DFT results

| Compound | Space group | Case | Method | Lowest Γ-point phonon frequency excluding acoustic modes (imaginary reported as negative) [cm^-1] |
|---|---|---|---|---|
| calcium scandium niobium oxide (Ca2ScNbO6) | Fm-3m, no. 225 | - | HSE | -227.3 |
| silver vanadium fluoride (AgVF6) | C2/m, no. 12 | under uniaxial strain of +2% in the [010] direction | GGA-PBEsol | -32.69 |